transition-state theory on optB88-vdW//r2SCAN+rVV10 run on amorphous Al2O3 with 7.2 OH per nm², reaction [C4H7O2]* + MoCl5 → Cl* + [C4H7O2]MoCl4* at a full inhibitor layer of butanoic acid (bound by nPrCOOH + OH* → C4H7O2* + H2O; 4.5 per nm²), 1.11 nm² cell, gas at 10 Pa (remark: not checked against measurements; from a constrained structure, not a true saddle; in the adsorbed product the ligand only bridges to the surface; one patch of a glass that a learned potential made; the constraint may raise the top; the slab has a lower form; with estimated vibrations) finished: decadic logarithm of the reverse reaction rate constant, k in s⁻¹, at 400 °C = 6.3
transition-state theory on ωB97M-V//r2SCAN+rVV10 run on amorphous Si2N2O functionalized with NH2 at 1.7/nm², OH at 3.4/nm² and NH at 3.4/nm², reaction N-H* + PCl3 → N-PCl2* + HCl, supercell area 1.18 nm², p_gas = 10 Pa (remark: r2SCAN+rVV10 missed its lab check on sticking probabilities; its edge-sharing tetrahedra may be unusually reactive; one patch of a glass that a learned potential made; the adsorbed by-product has given its proton to another atom; the saddle covers only part of the step; the slab has a lower form) finished: decadic logarithm of the reverse reaction rate constant, k in s⁻¹, at 250 °C = -1.6
transition-state theory on rev-vdW-DF2//r2SCAN+rVV10 run on a-Si3N4 surface bearing 4.3 NH2 groups and 4.3 NH groups per nm², reaction N-H* + MoO2Cl2 → N-MoO2Cl* + HCl at a full inhibitor layer of 1,2,4-triazole (bound by triazole + NH2* → C2H2N3* + NH3; 3.4 per nm²), supercell area 1.16 nm², p_gas = 10 Pa (remark: not checked against measurements; its edge-sharing tetrahedra may be unusually reactive; one patch of a glass that a learned potential made; other bonds change too; the slab has a lower form; with estimated vibrations) finished: decadic logarithm of the reverse reaction rate constant, k in s⁻¹, at 400 °C = 8.5, kB T² d ln k_des/dT for the gaseous product at 400 °C = 0.70 eV, common logarithm of k_des in s⁻¹ for the volatile product at 400 °C = 10.2
transition-state theory on rev-vdW-DF2//r2SCAN+rVV10 run on W (110), bare, reaction Hf(MeCp)2Me(OMe) → C14H19HfO* + H* (by C-H scission; Hf(MeCp)2Me(OMe) = methoxo(methyl)bis(methylcyclopentadienyl)hafnium) at a full inhibitor layer of ethanol (bound by EtOH → C2H5O* + ½ H2; 6.7 per nm²), supercell area 1.48 nm², p_gas = 10 Pa (remark: not checked against measurements; a product has no bond to the surface, and might desorb; an unconfirmed saddle; its electronic state is in doubt; the inhibitors move aside, over an unknown barrier; with estimated vibrations) finished: decadic logarithm of the reverse reaction rate constant, k in s⁻¹, at 250 °C = -1.4
transition-state theory on HSE06-D3(BJ)//r2SCAN+rVV10 run on amorphous SiO2 with 4.1 OH per nm², reaction O-H* + Ru(acac)3 → O-Ru(acac)2* + Hacac (Ru(acac)3 = tris(acetylacetonato)ruthenium) at a full inhibitor layer of acetic acid (bound by AcOH + OH* → C2H3O2* + H2O; 3.4 per nm²), less one molecule per cell,, 1.45 nm² cell, gas at 10 Pa (remark: not checked against measurements; from a constrained structure, not a true saddle; one patch of a glass that a learned potential made; the slab has a lower form; the top may be a constrained point on the way into the layer; with estimated vibrations) finished: decadic logarithm of the reverse reaction rate constant, k in s⁻¹, at 250 °C = 3.9, log10 of the reactive sticking coefficient at 250 °C = -15.5
transition-state theory on optB88-vdW//r2SCAN+rVV10 run on Ru (0001), bare, reaction Ru(tmm)(CO)3 → Ru(tmm)(CO)2* + CO* (Ru(tmm)(CO)3 = tricarbonyl(trimethylenemethane)ruthenium) at a full inhibitor layer of trichloro(propyl)silane (bound by Si(nPr)Cl3 → SiC3H7Cl* + 2 Cl*; 1.3 per nm²), supercell area 1.57 nm², p_gas = 10 Pa (remark: not checked against measurements; a higher saddle may lie on the way; the inhibitors move aside, over an unknown barrier; with estimated vibrations) finished: decadic logarithm of the reverse reaction rate constant, k in s⁻¹, at 250 °C = 9.5, log10 of the reactive sticking coefficient at 250 °C = 0.0
transition-state theory on r2SCAN+rVV10 run on bare Co(0001), reaction C6H6N* + H2O → aniline + OH* at a full inhibitor layer of aniline (bound by aniline → C6H6N* + ½ H2; 2.0 per nm²), 1.47 nm² cell, gas at 10 Pa (remark: this method missed its lab check on layers' densities and losses; an unconfirmed saddle; the reference surface isn't in its lowest form; the saddle covers only part of the step; the top comes before the co-reactant splits; with estimated vibrations) finished: decadic logarithm of the reverse reaction rate constant, k in s⁻¹, at 250 °C = 9.9, log10 of the reactive sticking coefficient at 250 °C = -2.2
transition-state theory on optB88-vdW//r2SCAN+rVV10 run on Mo (110), bare, reaction MoCl5 → MoCl4* + Cl* at a full inhibitor layer of 3-hexyne (bound by hexyne → C6H9* + ½ H2; 3.3 per nm²), supercell area 1.54 nm², p_gas = 10 Pa (remark: not checked against measurements; a product has no bond to the surface, and might desorb; each molecule is taken to wait as the bound ion; from a constrained structure, not a true saddle; the top may be a constrained point on the way into the layer; with estimated vibrations) finished: decadic logarithm of the reverse reaction rate constant, k in s⁻¹, at 400 °C = 5.4